Computed values

| Crystal | System | Method | Remark | Result |
|---|---|---|---|---|
| near-interface oxygen vacancy in the Al2O3/As-terminated GaAs(001) stack | 5.9 Å into the amorphous Al2O3 from interface 1, the upper As-terminated (001) face of GaAs against Al2O3, total charge +1, reaction: H in the O vacancy → the vacancy + H on a nearby anion | r2SCAN meta-GGA | one path at one site in one model; may include a change elsewhere in the stack; the products have a lower arrangement; only H's modes are counted; not checked against measurements | forward-barrier shift from zero-point motion with hydrogen -0.060 eV; ΔZPE of the forward barrier for D -0.043 eV; zero-point energy correction to the reverse barrier for hydrogen -0.168 eV; zero-point vibrational energy correction to the reverse activation barrier, deuterium isotope -0.119 eV; zero-point vibrational energy (ZPVE) correction to the energy of reaction, with H 0.107 eV; reaction-energy shift from zero-point motion for ²H 0.076 eV |
| V_O near the a-SiO2/β-Ga2O3(-201) interface | 0.4 Å into the amorphous SiO2 from interface 1, total charge +1, reaction: H in the O vacancy → the vacancy + H on a nearby anion | r2SCAN meta-GGA | one path at one site in one model; an end point may not be fully relaxed; the path dips below its start; more than one step, with one saddle converged; the products have a lower arrangement; only H's modes are counted, with one too many at the saddle; not checked against measurements | forward-barrier shift from zero-point motion with hydrogen 0.035 eV; ΔZPE of the forward barrier for D 0.025 eV; zero-point energy correction to the reverse barrier for hydrogen -0.013 eV; zero-point vibrational energy correction to the reverse activation barrier, deuterium isotope -0.009 eV; zero-point vibrational energy (ZPVE) correction to the energy of reaction, with H 0.048 eV; reaction-energy shift from zero-point motion for ²H 0.034 eV |
| a regular Al-O bond near the interface of amorphous Al2O3 on SnO(001) | 0.4 Å into the amorphous Al2O3 from interface 1, total charge 0, reaction: Al-O + H2O → Al-OH + H-O | r²SCAN+rVV10 | one path at one site in one model; may include a change elsewhere in the stack; only H's modes are counted, with one too many at the saddle; not checked against measurements | forward-barrier shift from zero-point motion with hydrogen -0.057 eV; ΔZPE of the forward barrier for D -0.040 eV; zero-point energy correction to the reverse barrier for hydrogen -0.045 eV; zero-point vibrational energy correction to the reverse activation barrier, deuterium isotope -0.032 eV; zero-point vibrational energy (ZPVE) correction to the energy of reaction, with H -0.012 eV; reaction-energy shift from zero-point motion for ²H -0.008 eV |
| near-interface Ge dangling bond with three Ge back-bonds at HfO2/Ge(001) | 0.6 Å into the Ge from interface 1, the upper (001) face of Ge against HfO2, total charge 0, reaction: Ge-H → bare Ge + H in a nearby bond | r2SCAN meta-GGA | one path at one site in one model; a route with other bond changes is lower; only H's modes are counted; not checked against measurements | forward-barrier shift from zero-point motion with hydrogen -0.077 eV; ΔZPE of the forward barrier for D -0.054 eV; zero-point energy correction to the reverse barrier for hydrogen -0.055 eV; zero-point vibrational energy correction to the reverse activation barrier, deuterium isotope -0.039 eV; zero-point vibrational energy (ZPVE) correction to the energy of reaction, with H -0.022 eV; reaction-energy shift from zero-point motion for ²H -0.016 eV |
| a regular O atom near the interface of SiO2 on 4H-SiC(1-100) | 1.2 Å into the amorphous SiO2 from interface 2, total charge +1, reaction: H in a bond of the channel → H on the interface's O | r2SCAN meta-GGA | one path at one site in one model; only H's modes are counted; not checked against measurements | forward-barrier shift from zero-point motion with hydrogen -0.127 eV; ΔZPE of the forward barrier for D -0.090 eV; zero-point energy correction to the reverse barrier for hydrogen -0.139 eV; zero-point vibrational energy correction to the reverse activation barrier, deuterium isotope -0.098 eV; zero-point vibrational energy (ZPVE) correction to the energy of reaction, with H 0.012 eV; reaction-energy shift from zero-point motion for ²H 0.009 eV |
| breakdown of Co(CO)2(NO) already adsorbed on Co/Si-terminated CoSi2(110) into Co(CO)2* and NO* | - | rev-vdW-DF2 | - | zero-point energy contribution to the forward activation barrier 0.01 eV |
| a Si dangling bond (backed by one Ge, one O and one Si) near the interface of SiO2 on Si0.5Ge0.5(001) strained to Si | 0.7 Å into the Si0.5Ge0.5 from interface 2, total charge 0, reaction: Si-H → bare Si + H on a nearby anion | r2SCAN meta-GGA | one path at one site in one model; only H's modes are counted; the same calculation in HSE06 missed its lab check | forward-barrier shift from zero-point motion with hydrogen -0.079 eV; ΔZPE of the forward barrier for D -0.056 eV; zero-point energy correction to the reverse barrier for hydrogen -0.166 eV; zero-point vibrational energy correction to the reverse activation barrier, deuterium isotope -0.117 eV; zero-point vibrational energy (ZPVE) correction to the energy of reaction, with H 0.086 eV; reaction-energy shift from zero-point motion for ²H 0.061 eV |
| an N dangling bond (backed by three Ga) near the interface of HfO2 on GaN(0001) | 1.2 Å into the GaN from interface 2, the N face, (000-1), of GaN against HfO2, total charge +1, reaction: among the atoms of N-H + H on an anion, a step that breaks N-H and O-H and forms N-H and O-H | r2SCAN meta-GGA | one path at one site in one model; a more direct path may be much lower; only H's modes are counted, with one too many at the saddle; not checked against measurements | forward-barrier shift from zero-point motion with hydrogen -0.124 eV; ΔZPE of the forward barrier for D -0.088 eV; zero-point energy correction to the reverse barrier for hydrogen -0.123 eV; zero-point vibrational energy correction to the reverse activation barrier, deuterium isotope -0.087 eV; zero-point vibrational energy (ZPVE) correction to the energy of reaction, with H 0.000 eV; reaction-energy shift from zero-point motion for ²H 0.000 eV |
| DB_In (back bonds to 2 P + 1 O) near the HfO2/InP interface on the In-terminated (001) face of InP | 0.9 Å into the InP from interface 2, the lower cation-terminated (001) face of InP against HfO2, total charge 0, reaction: among the atoms of In• + HF, a step that breaks F-H and forms In-H and Hf-F | r2SCAN meta-GGA | one path at one site in one model; a more direct path may be much lower; an end point may not be fully relaxed; only H's modes are counted; not checked against measurements | forward-barrier shift from zero-point motion with hydrogen -0.163 eV; ΔZPE of the forward barrier for D -0.115 eV; zero-point energy correction to the reverse barrier for hydrogen -0.030 eV; zero-point vibrational energy correction to the reverse activation barrier, deuterium isotope -0.021 eV; zero-point vibrational energy (ZPVE) correction to the energy of reaction, with H -0.133 eV; reaction-energy shift from zero-point motion for ²H -0.094 eV |
| reaction Ru(chd)(CO)3* + O* → Ru(cyclo[CH2CHCHCHCHCH])(CO)3* + OH* on Ru(10-15) | chd: 1,3-cyclohexadiene | rev-vdW-DF2 | the barrier may be far too high, as the path may not begin at the reactant's lowest pose | zero-point energy contribution to the forward activation barrier -0.15 eV |
| reaction Ru(acac)2(CO)2* → Ru(acac)2(CO)* + CO* on Al-terminated RuAl(100) | acac: acetylacetonate | rev-vdW-DF2 | the barrier may be far too high, as the path may not begin at the reactant's lowest pose | zero-point energy contribution to the forward activation barrier -0.07 eV |
| an O dangling bond (backed by two Hf) near the interface of amorphous HfO2 on monolayer WS2 | 1.5 Å into the amorphous HfO2 from interface 2, total charge 0, reaction: O-H → bare O + H on a nearby anion | r²SCAN+rVV10 | one path at one site in one model; only H's modes are counted; not checked against measurements | forward-barrier shift from zero-point motion with hydrogen -0.146 eV; ΔZPE of the forward barrier for D -0.104 eV; zero-point energy correction to the reverse barrier for hydrogen -0.145 eV; zero-point vibrational energy correction to the reverse activation barrier, deuterium isotope -0.103 eV; zero-point vibrational energy (ZPVE) correction to the energy of reaction, with H -0.001 eV; reaction-energy shift from zero-point motion for ²H -0.001 eV |
| AsGaIn≡As• defect near the interface of Al2O3 on As-ended In0.5Ga0.5As(001) | 1.4 Å into the In0.5Ga0.5As from interface 2, the lower As-terminated (001) face of In0.5Ga0.5As against Al2O3, total charge 0, reaction: among the atoms of As-Cl + H2O, a step that breaks As-Cl, Al-O, Al-O and O-H and forms As-O, O-H, O-Al, Al-Cl and Al-O | r2SCAN meta-GGA | one path at one site in one model; a more direct path may be much lower; an end point may not be fully relaxed; more than one step, with one saddle converged; the path dips below its start; only H's modes are counted, with one too many at the saddle; not checked against measurements | forward-barrier shift from zero-point motion with hydrogen -0.103 eV; ΔZPE of the forward barrier for D -0.073 eV; zero-point energy correction to the reverse barrier for hydrogen -0.083 eV; zero-point vibrational energy correction to the reverse activation barrier, deuterium isotope -0.059 eV; zero-point vibrational energy (ZPVE) correction to the energy of reaction, with H -0.020 eV; reaction-energy shift from zero-point motion for ²H -0.014 eV |
| V_O near the a-ZrO2/a-Al2O3 interface | 5.4 Å into the amorphous ZrO2 from interface 1, total charge +2, reaction: H in the O vacancy + H on a nearby anion → the vacancy + H2 | r2SCAN meta-GGA | one path at one site in one model; only H's modes are counted; not checked against measurements | forward-barrier shift from zero-point motion with hydrogen -0.147 eV; ΔZPE of the forward barrier for D -0.104 eV; zero-point energy correction to the reverse barrier for hydrogen -0.077 eV; zero-point vibrational energy correction to the reverse activation barrier, deuterium isotope -0.054 eV; zero-point vibrational energy (ZPVE) correction to the energy of reaction, with H -0.070 eV; reaction-energy shift from zero-point motion for ²H -0.050 eV |
| near-interface Si dangling bond with three Si back-bonds at HfO2/Si(001) | 0.7 Å into the Si from interface 2, the lower (001) face of Si against HfO2, total charge 0, reaction: Si-H + NH3 → Si-NH2 + H2 | r2SCAN meta-GGA | one path at one site in one model; an end point may not be fully relaxed; more than one step, with one saddle converged; the products have a lower arrangement; only H's modes are counted; not checked against measurements | forward-barrier shift from zero-point motion with hydrogen -0.061 eV; ΔZPE of the forward barrier for D -0.043 eV; zero-point energy correction to the reverse barrier for hydrogen 0.081 eV; zero-point vibrational energy correction to the reverse activation barrier, deuterium isotope 0.057 eV; zero-point vibrational energy (ZPVE) correction to the energy of reaction, with H -0.142 eV; reaction-energy shift from zero-point motion for ²H -0.101 eV |